Simulation summary

| formula | system | functional | remark | splitting of the top two valence bands at K [meV] | mean electrostatic potential at the upper layer's atoms minus the lower's [mV] |
|---|---|---|---|---|---|
| a parallel bilayer of MoSe2 in AbA BcB stacking | under a vertical pressure of 4 GPa, sites lettered from the bottom, anions in capitals | rev-vdW-DF2 with spin-orbit coupling | not checked against measurements | 114 | -92.5 |
| parallel-stacked bilayer WS2 in AbA BcB registry | stacking listed bottom to top, anions in uppercase | rev-vdW-DF2 with spin-orbit coupling | not checked against measurements | 69 | -59.5 |
| a parallel bilayer of MoS2 in AbA BcB stacking | at -2% biaxial strain, sites lettered from the bottom, anions in capitals | HSE06 on r2SCAN+rVV10 geometries | not checked against measurements | 48 | -42.9 |
| parallel-stacked bilayer WSe2 in AbA BcB registry | 8 GPa out-of-plane compression, bottom-to-top site notation, anions capitalized | HSE06 on r2SCAN+rVV10 geometries | not checked against measurements | 160 | -125.0 |
| rhombohedrally stacked H-MoTe2 bilayer (AbA/BcB from bottom to top) | stacking listed bottom to top, anions in uppercase | rev-vdW-DF2 with spin-orbit coupling | not checked against measurements | 71 | -55.5 |